Simulation summary

1. CaO9Sr2Ti3 in Pm, O vacancy defect, 1b position, fractional coordinates 0.57, 0.5, 0.98, optimal growth conditions for forming the defect: r²SCAN with HSE06 band edges (remark: further charges may be stable) formation energy (EF = Eg/2) -3.03 eV